Calculated properties

Compound, Space group, System, Method, Remark, Result
amorphous In-Ga-O with In:Ga = 1:5, -, "O atom (neighbours Ga at 1.86 Å (which has 4 O), Ga at 2.03 Å (5 O), Ga at 2.13 Å (5 O), Ga at 2.17 Å (5 O)), defect-free, quenched sample 1, 1 eV broadening, energy scale calibrated to ZnO's measured peak", r²SCAN with a full core hole, not checked against measurements; a learned potential made the glass, "O K-edge absorption cross section at the 1st of 4 peaks 1.38 Mb; σ_peak (O K-edge, 2nd of 4 peaks) 0.88 Mb; σ_peak (O K-edge XAS, peak 3 of 4) 0.70 Mb; O K-edge absorption cross section at the 4th of 4 peaks 0.41 Mb"
W(110) surface with a 1/2 ML (2×1) oxygen overlayer in threefold sites, -, "surface O atom (bonded to 2 W, and to Hf of the adsorbate; 0.5 Å above the adsorbate-free surface's top heavy atom) beside the adsorbed product of the step HfCl4 → HfCl3* + Cl*, coverage 0.88 per nm²", r²SCAN ΔSCF on r²SCAN+rVV10 geometries, "its lab check passed, but had no case like this; the product may have lower forms", O 1s core-level binding energy relative to EF (calibrated against one experimental peak) 530.71 eV
interstitial W in amorphous Cu50Zr50, -, "relaxed from the largest voids, mean over sites", DFT-r2SCAN, a learned potential made the glass, Bader charge of W at the transition state of the easiest hop -1.28 e; volume enclosed by the zero-flux surfaces around W at the lowest-barrier hop's saddle point 23.8 Å³; W magnetic moment at the saddle point of the easiest hop 0 Bohr magnetons; dNN(W) at the saddle point of the lowest-barrier hop 2.52 Å
bare Ru(0001), -, "one impact of a neutral 25 eV Ar atom, incident along the normal, on a line that passes 0.77 Å from Ru at the top and 1.30 Å from Ru 2.0 Å below the top, slab at 0 K", r²SCAN molecular dynamics, "one trajectory, not a mean", largest depth attained by Ar along the inward normal from the uppermost host atom (negative above it) -1.09 Å; r_min(projectile–Ru) over the trajectory 1.54 Å; largest kinetic energy acquired by a recoiling Ru atom of the target 9.31 eV
Nb_4 cluster on 1L-MoTe2, -, "lowest form found, unreacted with the surface", HSE06+D3(BJ)//r²SCAN+rVV10, the same calculation in r2SCAN+rVV10 missed its lab check, mean adsorption energy per atom relative to free atoms (positive = exothermic) 4.16 eV
zero-bias MIM junction of FE Hf0.5Zr0.5O2(001) (Pca2_1) with W(110) on both sides, -, "8 cation planes thick, ordered alloy, bcc W strained to fit the film, abrupt single-domain model, polarization counted from cubic fluorite, polarized from bottom to top, with one added H atom between cation planes 5 and 6 from the bottom, one per 79 Å², neutral cell, planes counted from the interface that the polarization points away from", r²SCAN+rVV10, not checked against measurements, mean net Bader charge on the cations of cation layer 1 2.43 e; mean net Bader charge on the cations of cation layer 2 2.67 e; mean net Bader charge on the cations of cation layer 3 2.67 e; mean net Bader charge on the cations of cation layer 4 2.67 e; mean net Bader charge on the cations of cation layer 5 2.67 e; mean net Bader charge on the cations of cation layer 6 2.66 e
zinc-blende ZnSe, F-43m, "Ge on Zn's site, net spin 0 μB at charge +2 and 1 μB at charge +1", DFT-r2SCAN, such values missed their lab check, "E_rel (q = +2, from the q = +1 geometry) 0.49 eV; HR factor, q = +2, starting at the q = +1 geometry 23; effective mode energy in charge state +2, one-dimensional +2/+1 configuration coordinate 21 meV; E_rel (q = +1, from the q = +2 geometry) 0.54 eV; HR factor, q = +1, starting at the q = +2 geometry 27; effective mode energy in charge state +1, one-dimensional +2/+1 configuration coordinate 20 meV"
amorphous Ga-Zn-O with Ga:Zn = 2:1, -, "O atom (bonded to 2 Ga and 2 Zn; 3.15 Å from the defect) at interstitial H (charge +1; as a hydroxyl; nearest metals Zn at 2.4 Å, Ga at 2.5 Å, Ga at 2.8 Å, Ga at 2.8 Å and Ga at 2.9 Å)", LAK on r²SCAN geometries, "such values missed their lab check; a learned potential made the glass; includes a lasting rearrangement of the glass; the sign means little, as η is near 1", ¹⁷O quadrupolar coupling constant C_Q 3.72 MHz